B in fcc Ir (at the Σ7 (321)[-111] STGB), solute coverage 1.21 atoms/nm² by DFT (PBEsol) (remark: the same calculation in r2SCAN missed its lab check) => segregation energy from its most stable site in bulk Ir (negative if bound) (most stable site) -1.86 eV